Calculated properties

[MACE-MPA-0 (machine-learned potential)] ZnHg3S4 (space group I-42m) (remark: without LO-TO splitting): highest phonon wavenumber at q = 0 (without LO–TO splitting) = 269 cm-1
[PET-OMat-S (machine-learned potential)] trigonal Sr2TeCl2 (space group P-3m1) (remark: without LO-TO splitting): highest phonon wavenumber at q = 0 (without LO–TO splitting) = 173 cm-1
[DFT-PBEsol] cubic V6PtNi (space group Pm-3) (remark: without LO-TO splitting): highest phonon wavenumber at q = 0 (without LO–TO splitting) = 313 cm-1
[PET-OMat-S (machine-learned potential)] Ca2RhNi2 (space group Immm) (remark: without LO-TO splitting): highest phonon wavenumber at q = 0 (without LO–TO splitting) = 236 cm-1